## Zn4SeTe3 (P-4m2)
DFT-PBEsol results
remark: without LO-TO splitting
highest zone-center phonon frequency: 209 cm-1

## HfV2NbN4 (P-6m2)
DFT (r2SCAN) results
remark: without LO-TO splitting
highest zone-center phonon frequency: 684 cm-1

## Ta2IrCu (I4/mmm)
SevenNet-0 (machine-learned potential) results
remark: without LO-TO splitting
highest zone-center phonon frequency: 198 cm-1

## clausthalite (lead monoselenide), -0.8% biaxial strain in the (001) plane
TPSS results
remark: without LO-TO splitting
highest zone-center phonon frequency: 64 cm-1
experimental value: unstrained PbSe (Fm-3m): zone-centre TO phonon 44 cm⁻¹ (300 K)

## hcp Cd (P63/mmc)
DFT-PBEsol results
remark: without LO-TO splitting
highest zone-center phonon frequency: 97 cm-1

## TiNbMoRh (F-43m)
DFT-PBEsol results
remark: without LO-TO splitting
highest zone-center phonon frequency: 242 cm-1

## rock-salt ScAs (Fm-3m), at 5 GPa
DFT (r2SCAN) results
remark: without LO-TO splitting
highest zone-center phonon frequency: 261 cm-1

## rock-salt SrTe (Fm-3m), at 2 GPa
DFT-PBEsol results
remark: without LO-TO splitting
highest zone-center phonon frequency: 132 cm-1